With r2SCAN meta-GGA, we obtain for Rb₂CuVO₄ (rubidium copper vanadium oxide) [Cmc2₁, #36] a computed electronic band gap of 2.16 eV.
Calculations on Ge₂O₆Te [P31m, #157] with HSE06 hybrid DFT yield a computed electronic band gap of 3.24 eV.
With r2SCAN meta-GGA, we obtain for Nb₄Ge₃ (niobium germanide) [P2/m, #10] a computed electronic band gap of 0.00 eV.
With r2SCAN+rVV10, we obtain for IrZn₂Sb (iridium zinc antimonide) [P6₃/mmc, #194] a computed electronic band gap of 0.00 eV.
Calculations on Ca₈Ti₅Re₃O₂₄ (calcium titanium rhenium oxide) [P1̄, #2] with r2SCAN+U yield a computed electronic band gap of 0.65 eV.
With HSE06 hybrid DFT, we obtain for Mg₂Si₃Te₄S₄ [I4̄2m, #121] a computed electronic band gap of 2.81 eV.
With r2SCAN meta-GGA, we obtain for Zr₂SiN₄ [Pmna, #53] a computed electronic band gap of 0.00 eV.
Calculations on AuIn2Bi [R-3m] with r2SCAN+rVV10 yield a computed electronic band gap of 0.00 eV.
With r2SCAN+rVV10, we obtain for Sc₂CuTe₂F₄ [P4/mmm, #123] a computed electronic band gap of 0.00 eV.
Calculations on AgScIr₂O₆ (silver scandium iridium oxide) [R3, #146] with r2SCAN meta-GGA yield a computed electronic band gap of 0.00 eV.
Calculations on Zr₂GeN₄ [P4₂/nmc, #137] with r2SCAN meta-GGA yield a computed electronic band gap of 0.00 eV.
With HSE06 hybrid DFT, we obtain for Mn₂Zn₄Ba₂As₂Te₅ [I4̄m2, #119] a computed electronic band gap of 1.35 eV.
With r2SCAN meta-GGA, we obtain for Cu₃MoO₆ (copper molybdenum oxide) [Ia3̄, #206] a computed electronic band gap of 0.89 eV.
With r2SCAN+rVV10, we obtain for GaSi₂Sb [Pmm2, #25] (remark: without spin-orbit coupling) a computed electronic band gap of 0.12 eV.
Experimentally, AgAlTe2 (chalcopyrite, I-42d) has a band gap of 2.2 eV. Calculations on AgAlTe₂ (silver aluminum telluride) [Pmc2₁, #26] with HSE06 hybrid DFT yield a computed electronic band gap of 1.58 eV.
Calculations on CsZr3F13 [P63mc] with HSE06 hybrid DFT yield a computed electronic band gap of 7.97 eV.